Within r2SCAN+U+rVV10, FeWO3F3 (R3) is found to have a maximum on-site magnetic moment of 4.03 Bohr magnetons, a J_s of 0.00 T and an energy gain of the FM state over the most stable alternative spin configuration of -14 meV per magnetic atom.

anatase-type ZrO2 (I41/amd) was studied in r2SCAN+U, where its ρ_calc equals 4.75 g/cm3. When ZrO2 (baddeleyite, P21/c) is measured, the density is 5.89 g/cm³ (specific gravity).

Within DFT (r2SCAN), zavaritskite (BiOF) (P4/nmm) is found to have a formation enthalpy of -1.94 eV atom⁻¹.

MgTi5Cr6Ge6 (magnesium titanium chromium germanide) (Amm2) (double counting: fixed, bands: pbesol, kelvin: 600) was studied in PBEsol+DMFT at 600 K with a fixed double counting, paramagnetic, where its PM-state E_gap (DMFT) equals 0.0 eV, its long-lived local magnetic moment (DMFT) equals 2.20 Bohr magnetons and its instantaneous local moment from dynamical mean-field theory equals 2.9 Bohr magnetons.